Computed values

| Crystal | Symmetry | System | Theory | Result |
|---|---|---|---|---|
| tetragonal LaMg₈Zn₄ | I4/mmm | - | DFT (r2SCAN) | energy of the highest-frequency phonon mode 37 meV |
| monoclinic HfZrTiPd₄As₄ | Pm | T = 300 K | DFT (r2SCAN) | frequency at which the normalised accumulated lattice thermal conductivity reaches 50% 41 1/cm; frequency at which the normalised accumulated lattice thermal conductivity reaches 90% 75 1/cm |
| Rb3Ta(O2)4 | I-42m | - | DFT (r2SCAN) | upper limit of the phonon spectrum 901 1/cm; arithmetic mean of the phonon frequencies 308 1/cm; θD (from mean phonon frequency) 590 K; largest gap in the vibrational density of states (VDOS) 299 1/cm; phonon zero-point energy EZP 57.2 meV per atom; specific isochoric heat capacity cv at T = 298 K 0.423 J/(g K) |
| tetragonal ordered Ba₀.₅Ca₀.₅Te₂ | P4/nbm | - | r²SCAN+rVV10 | average on-site IFC (Ba) 64 N/m; average on-site IFC (Ca) 53 N/m; average on-site IFC (Te) 78 N/m |
| rhombohedral Co₁₀Ge₃O₁₆ | R-3m | T = 600 K | r²SCAN+U | lattice thermal conductivity κL of an individual 100 nm crystallite along the a axis 3.9 W/m·K; lattice contribution to the thermal conductivity along b within one grain of size 100 nm 3.9 W/m·K; κL ∥ c (within one 100 nm grain) 3.6 W/m·K |
| rhombohedral ordered In₁.₅Ga₀.₅O₃ | R-3 | hole carriers | HSE06 with spin–orbit coupling | thermopower S with 1e+18 carriers/cm³ at 600 K 814 μV/K; thermopower S with 1e+19 carriers/cm³ at 600 K 616 μV/K; thermopower S with 1e+20 carriers/cm³ at 600 K 417 μV/K; thermopower S with 1e+21 carriers/cm³ at 600 K 218 μV/K |
| monoclinic PbO₂ | C2/m | n-type carriers | HSE06 with spin–orbit coupling | thermopower S with 1e+18 carriers/cm³ at 900 K -352 μV/K; thermopower S with 1e+19 carriers/cm³ at 900 K -232 μV/K; thermopower S with 1e+20 carriers/cm³ at 900 K -84 μV/K |
| orthorhombic ScGeSe₃ | Cmc2₁ | hole carriers | HSE06 with spin–orbit coupling | peak τ-scaled power factor σS²/τ at 300 K 0.097 ×10¹⁰ W/(m K² s); peak τ-scaled power factor σS²/τ at 600 K 0.16 ×10¹⁰ W/(m K² s); peak τ-scaled power factor σS²/τ at 900 K 0.12 ×10¹⁰ W/(m K² s) |
| rhombohedral GaS | R3m | - | r²SCAN+rVV10 and r²SCAN | maximum squared thickness-shear coupling factor 0.6 %; maximum effective transverse piezoelectric coefficient e31,f 0.18 C/m2; energy-harvesting figure of merit FOM_max 0.4 GPa |
| orthorhombic LaAuO₂ | Immm | T = 300 K | DFT (r2SCAN) | upper cut-off frequency enclosing 50% of the integrated spectral thermal conductivity κ(ω) for 100 nm grains 62 1/cm; upper cut-off frequency enclosing 90% of the integrated spectral thermal conductivity κ(ω) for 100 nm grains 190 1/cm |
| BaMg2O3 | Immm | electrons | HSE06 with spin–orbit coupling | peak τ-scaled power factor σS²/τ at 300 K 4.1 ×10¹⁰ W/(m K² s); peak τ-scaled power factor σS²/τ at 600 K 13 ×10¹⁰ W/(m K² s); peak τ-scaled power factor σS²/τ at 900 K 25 ×10¹⁰ W/(m K² s) |
| layered LiCoO2 | R-3m | holes | r²SCAN+U with spin–orbit coupling | thermopower S with 1e+18 carriers/cm³ at 300 K 783 μV/K; thermopower S with 1e+19 carriers/cm³ at 300 K 585 μV/K; thermopower S with 1e+20 carriers/cm³ at 300 K 386 μV/K; thermopower S with 1e+21 carriers/cm³ at 300 K 189 μV/K |